Calculated properties

HSE06 gives the rhodium bismuth sulfide RhBiS (P2_13) a highest zone-center phonon frequency of the computed cell of 326.7 1/cm.
r2SCAN predicts that InAl2AsSb2 (Cm) has a highest zone-center phonon frequency of the computed cell of 330.8 1/cm.
r2SCAN predicts that BeCdGeS4 (I-4) has a highest zone-center phonon frequency of the computed cell of 537.9 1/cm.
HSE06 predicts that Ba3SrAsBiO (Imm2) has a highest zone-center phonon frequency of the computed cell of 269.2 1/cm and a formation energy referenced to the I4mm phases of Sr4AsBiO and Ba4AsBiO of -11.46 meV atom⁻¹.
PBEsol predicts that In2STeSe (Cc) has a highest zone-center phonon frequency of the computed cell of 324.4 1/cm and a formation energy referenced to the Imm2 phases of In2STe2 and In2SSe2 of 2.316 meV atom⁻¹.
r2SCAN gives InB2AlP4 (Pm) a highest zone-center phonon frequency of the computed cell of 724.5 1/cm.
r2SCAN gives ordered HgSe0.5S0.5 (P-4m2) a highest zone-center phonon frequency of the computed cell of 250.3 1/cm and a formation energy referenced to the F-43m phases of HgSe and HgS of 4.844 meV atom⁻¹.
r2SCAN gives Ca3GeO (Imma) a highest zone-center phonon frequency of the computed cell of 389.0 1/cm.